{"compound": "NiCu3Ag", "space_group": "Cm", "method": "PET-OMat-S (machine-learned potential)", "volume [A^3/atom]": 12.7}
{"compound": "TiNiB", "space_group": "No. 63", "method": "r2SCAN", "formation enthalpy [eV atom⁻¹]": -0.72}
{"compound": "Pt2Cu", "space_group": "No. 194", "method": "HSE06", "N(E) within ~0.2 eV of EF [states/eV per atom]": 0.614}
{"compound": "beta-MoGe2", "method": "LDA", "remark": "without LO-TO splitting", "highest Γ-point phonon frequency [cm⁻¹]": 269}